{"formula": "alpha-Al2O3", "sg": "R-3c", "case": "Si on Al's site, charge 0, spin 1/2, about C3 symmetry, nucleus: Al with 6 O at 1.92 Å, 2.81 Å from the atom with the most spin", "xc": "PBEsol on HSE06 geometries", "remark": "this charge is never the stable one", "aluminum-27 nuclear quadrupole coupling eQV_zz/h [MHz]": 1.68, "spin-up minus spin-down electron count in the atom's Voronoi cell [electrons]": 0.001}
{"formula": "wurtzite aluminum nitride", "sg": "P6₃mc", "case": "arsenic-for-nitrogen substitution (As_N), charge +1, spin 1/2, about C3v symmetry, nucleus: Al with 3 N at 1.85 to 1.88 Å and 1 As at 2.27 Å, 2.27 Å from the atom with the most spin, mean of 3 alike", "xc": "HSE06 hybrid DFT", "aluminum-27 nuclear quadrupole coupling eQV_zz/h [MHz]": 6.95, "η_EFG": 0.58, "spin-up minus spin-down electron count in the atom's Voronoi cell [electrons]": 0.013, "Ns↑ − Ns↓ in the atom's PAW sphere [electrons]": -0.001, "PAW-sphere p spin population of the atom [electrons]": 0.001, "d-projected spin magnetization within the atom's PAW sphere [electrons]": 0.003}